Calculated properties

rev-vdW-DF2 run on AlHI2 adsorbed on Al-terminated RuAl(100) finished: closest Al(ads)–Ru(surf) contact = 2.50 Å, shortest Al-Al bond length at the adsorbate/surface interface = 2.55 Å, closest H(ads)–Al(surf) contact = 1.78 Å, closest I(ads)–Al(surf) contact = 2.98 Å, adsorbate Al–H bond length = 1.74 Å, adsorbate Al–I bond length = 2.63 Å
PBEsol run on zincblende carborundum, C-site vacancy adjacent to C-site N (V_{C}–N_{C}), in the most stable geometry along its diffusion pathway (remark: a rival form or path lies close; the pair may not be bound; not checked against measurements) finished: lowest eigenvalue of the elastic dipole tensor in charge state +2, with the Fermi level at the VBM (positive for lattice expansion) = -8.4 eV, middle eigenvalue of the elastic dipole tensor, charge state +2, EF at the valence band maximum (positive for lattice expansion) = -8.2 eV, maximum eigenvalue of the elastic dipole tensor Pij for q = +2 and EF = E_VBM (positive = expansive) = 1.2 eV
ωB97M-V//ωB97X-D3(BJ) run on gas-phase dissociation GeEtCl⁻ → GeEt⁻ + Cl (remark: not checked against measurements) finished: E_diss at 0 K = 4.44 eV
PBEsol on r2SCAN geometries run on Al interstitial in a-Ta₅₀C₂₅N₂₅, initially placed in the largest voids and relaxed, averaged over sites (remark: not checked against measurements; a learned potential made the glass; the glass settled further at some sites) finished: E_sol (ref. bulk Al) = -0.07 eV
rev-vdW-DF2 run on the reaction SiBrCH3* → CH3* + SiBr* on Mo(110) (remark: a reactant or product has no intact minimum) finished: C-Si separation at the saddle point for the dissociating bond = 2.21 Å, magnitude of the imaginary frequency at the transition state in the rigid-slab approximation = 281 cm⁻¹, net charge on the adsorbate at the saddle point (Bader partitioning) = -0.53 e
rev-vdW-DF2 run on AlN(10-10) with all Al on-top sites singly occupied by NH₂ and all N on-top sites by H, band of the Al-N stretch of NH2 bonded to Al (mixed with the motion of the slab's own bonds; one mode per cell) at the reacting site after the step N-H* + MoO2Cl2 → N-MoO2Cl* + HCl, lateral cell size 0.9 nm² (remark: the product may have lower forms) finished: mean internuclear distance r of the bonds taking part in the stretch = 1.839 Å
binary-encounter-Bethe (BEB) theory on Hartree-Fock orbitals with an ωB97M-V threshold run on gaseous TiCl(NH2)3, name: triamidochlorotitanium (remark: not checked against measurements; Hartree-Fock's electronic state may differ from DFT's) finished: total electron-impact ionization cross section Q_ion(10 eV) = 0.0337 Å², total electron-impact ionization cross section Q_ion(12 eV) = 0.463 Å², total electron-impact ionization cross section Q_ion(15 eV) = 2.00 Å², total electron-impact ionization cross section Q_ion(20 eV) = 5.13 Å², total electron-impact ionization cross section Q_ion(30 eV) = 9.48 Å², total electron-impact ionization cross section Q_ion(50 eV) = 13.2 Å²
CCSD(T)//ωB97X-D3(BJ) run on vapor-phase Zr(NH₂) splitting into one zirconium atom and NH₂ (remark: not checked against measurements; a ground state's spin is unsure; an atom's spin-orbit lowering may be too small) finished: dissociation energy at 0 K = 4.03 eV
r²SCAN run on amorphous InGaZnO4 (cooled at 270 K/ps), In atom (neighbours O at 2.06, 2.07, 2.14, 2.14 and 2.20 Å; nearest metal Zn at 2.94 Å; 4.93 Å from the defect) at an O vacancy (charge +1; the missing O was bonded to 1 In and 3 Zn; nearest metals In at 1.8 Å, Zn at 2.2 Å, Zn at 2.4 Å, Zn at 2.5 Å and Ga at 3.5 Å) (remark: not checked against measurements; a learned potential made the glass; it may ionize in a larger cell; this method's Ga and In couplings were 30 to 70% too small in two measured radicals; the isotropic part lacks core polarization; this form is never the stable one in HSE06) finished: ¹¹⁵In Fermi contact hyperfine coupling = 105 MHz, weakest principal hyperfine coupling to the indium-115 nucleus = 103 MHz, principal hyperfine parameter Aii of ¹¹⁵In (second largest in magnitude) = 103 MHz, strongest principal hyperfine coupling to the indium-115 nucleus = 108 MHz
HISS run on monoclinic HfO2 in P21/c, In on Hf's site next to a vacancy of O, on the O site with 3 Hf neighbours at a mean 2.08 Å, net spin 0 μB at charge +1 and 1 μB at charge 0 (remark: one charge is never the lowest (negative U)) finished: total mass-weighted distortion ΔQ (+1/0) = 4.40 amu^½ Å, maximum displacement of any atom between the q = +1 and q = 0 geometries = 0.31 Å
r²SCAN run on CdTe in F-43m, Lomer edge dislocation, Burgers vector 1/2⟨110⟩, line along ⟨110⟩, glide plane (001), lowest core structure found, dipole array with cores 23 Å apart (remark: not checked against measurements; the cell has little or no gap, so it may not be converged; microscopy shows another core structure; the crystal between the cell's cores is strongly sheared) finished: minimum bond angle at the Te core = 89 °, θ_max at the Te core = 125 °
optB88-vdW//rev-vdW-DF2 run on MoO2(NH2)Br2 adsorbed on Mo/N-terminated β-Mo2N(001) (remark: the same calculation in rev-vdW-DF2 missed its lab check) finished: formation energy w.r.t. Mo(s) + HBr(g) + NH₃(g) + H₂O(g) + H₂(g) = -6.94 eV
ωB97M-V//ωB97X-D3(BJ) run on gas-phase dissociative ionization e⁻ + HfCp2F → HfCpF⁺ + Cp + 2 e⁻ (remark: not checked against measurements) finished: minimum energy thermochemically required for the reaction at 0 K = 10.99 eV
PBEsol ΔSCF on r2SCAN geometries run on amorphous Al2O3 between TiN(001) electrodes with 5.2 more O per nm², O atom (bonded to 3 Al at 1.77 to 1.92 Å; 2.7 Å from the defect's centre; 3.8 Å into the amorphous Al2O3 from the electrode's outer plane) at H on O's site (1.8 Å into the amorphous Al2O3 from the electrode's outer plane) in a stack (remark: atoms' shifts narrowly missed their lab check; one small model of the interface; the stack has a lower, rebuilt form; the oxide's binding energies are probably too high) finished: XPS binding energy of O 1s with respect to the Fermi level, calibrated to a single experimental line = 531.19 eV
transition-state theory with Eckart tunneling on ωB97M-V//ωB97X-D3(BJ) run on the gas-phase ligand exchange NbH3Cp2 + Al(CH3)3 → NbH2(CH3)Cp2 + AlH(CH3)2 (remark: not checked against measurements) finished: log10 of the bimolecular rate constant in cm³/(molecule·s) at 100 °C (high-pressure limit) = -31.8, log10 of the bimolecular rate constant in cm³/(molecule·s) at 200 °C (high-pressure limit) = -28.3, log10 of the bimolecular rate constant in cm³/(molecule·s) at 300 °C (high-pressure limit) = -26.0, log10 of the bimolecular rate constant in cm³/(molecule·s) at 400 °C (high-pressure limit) = -24.4
harmonic transition-state theory on optB88-vdW//rev-vdW-DF2 run on dissociation of adsorbed CH₃C into adsorbed CH₂C and an adsorbed H atom on Si-terminated MnP-type RhSi(011) (axes b < a < c) (remark: the same calculation in rev-vdW-DF2 missed its lab check on barriers) finished: log10 kf(200 °C) in s⁻¹ = 6.8, log10 kf(300 °C) in s⁻¹ = 7.8, log10 kf(400 °C) in s⁻¹ = 8.5, log10 of the reverse reaction rate per site in s⁻¹ at unit coverages and 300 °C = 7.3